Computed values

* GeNb2Si5Ti [C2]: r²SCAN mean separation ⟨d⟩ between germanium and its 10 closest neighbors 2.711 Å, mean separation ⟨d⟩ between silicon and its 10 closest neighbors 2.699 Å
* FePt2Zn [P4/mmm], (110) surface, 7.8 Å film: WC DOS near EF (about ±0.2 eV) 0.725 states/eV per atom, maximum atom-resolved spin moment 3.006 μ_B
* CaO4Ti2 [Cmcm], Mn incorporated on the Ti sublattice (Mn_Ti), 1 out of 12: HSE06 DOS near EF (about ±0.4 eV) 0.030 states/eV per atom, spin polarisation in the vicinity of the Fermi level 49.25 %, net spin magnetic moment per cell 3 μ_B, maximum atom-resolved spin moment 4.257 μ_B
* Ba2NaO9Ta3 [P-3m1], neutral Ba monovacancy (V_Ba), vs. pure elements, 30 atoms/cell: HSE06 (remark: doubtful: it includes the strain energy of another functional's geometry) defect formation energy 2.1 eV
* Co3Ag2 [P3m1]: PET-OMat-S (machine-learned potential) elastic tensor component C44 27.01 GPa, Poisson's ratio (Voigt–Reuss–Hill average) 0.359
* In2Pt2Sr [C2/m], (110)-oriented surface, film thickness 12.1 Å: GGA-PBEsol E_surf 1.0 J m-2
* In4MnRu3Sn4 [P4]: r²SCAN (remark: doubtful: it includes the strain energy of another functional's geometry) alloy formation enthalpy from the P4/mbm parent compounds RuInSn and MnInSn -9.366 meV atom⁻¹
* RuCo4AlSi4 [Amm2]: GGA-PBEsol DOS near EF (about ±0.4 eV) 0.554 states/eV per atom, spin polarisation in the vicinity of the Fermi level -14.58 %, maximum atom-resolved spin moment 0.632 μ_B, alloy formation enthalpy from the Cmmm parent compounds RuCo4Al5 and RuCo4Si5 -32.88 meV atom⁻¹
* Mg3Ni8Sn [Cm], neutral Ni monovacancy (V_Ni) (site 3 of 4), 36-atom host supercell: HSE06 DOS near EF (about ±0.4 eV) 0.590 states/eV per atom
* As3Ni4Y2Zn [C222], Co incorporated on the Ni sublattice (Co_Ni) (site 2 of 3), 1 out of 12: r2SCAN+rVV10 (remark: doubtful) net spin magnetic moment per cell 2.157 μ_B
* CdMg2S3TeZn [Pm]: HLE17 harmonic mean of the directional hole effective masses 0.505 m_0
* As2Au3K3 [R-3m], Pb incorporated on the Au sublattice (Pb_Au), 1 out of 12: r²SCAN energy of substitution 1.8 eV
* Al4GaSb3Se3 [Pmm2]: PET-OMat-S (machine-learned potential) atomic volume 29 A^3/atom
* BaCaZn2Sn2 [P-3m1]: GGA-PBEsol elastic tensor component C33 44.10 GPa, elastic tensor component C44 33.75 GPa, Poisson's ratio (Voigt–Reuss–Hill average) 0.215, longitudinal sound velocity vl (polycrystalline) 3.814 km/s, polycrystalline transverse sound velocity 2.298 km/s, θD from elastic constants 254.4 K
* Sc3PtZn3Si2 [P-62m], (10-10) surface, 11.3 Å film: GGA-PBEsol electron work function 3.4 eV
* scandium digermanide [Cmcm], (001)-oriented surface, film thickness 3.8 Å: r²SCAN DOS near EF (about ±0.2 eV) 0.190 states/eV per atom